Calculations on Mo(HI)(NH)I2 on β-Mo2N(001) with both Mo and N atoms in the terminating layer with rev-vdW-DF2 (remark: a bond is so stretched that an adsorbate may be little more than its pieces; the program warned about an electronic state; some starts fell apart, so it may be short-lived) yield a Mo–N bond length in the adsorbate of 2.08 Å and a N–H bond length in the adsorbate of 1.02 Å.